monoclinic lanthanum orthoniobate | r²SCAN+rVV10 | formation energy: -3.47 eV per atom
Zr6CoBi2 (P-62m) | r²SCAN | volume: 22.1 Å³ per atom
cubic PdGeSe (P2<sub>1</sub>3, #198) | r²SCAN+rVV10 | energy above competing phases: 28 meV/atom
tetragonal CaMg<sub>4</sub>Pb<sub>2</sub>Ge (P4/mmm, #123) | r²SCAN | highest vibration at Γ, without the longitudinal shift: 257 cm⁻¹ | lowest optical vibration: 22 cm⁻¹ | frequency of Ca in step with its own copies: 88 cm⁻¹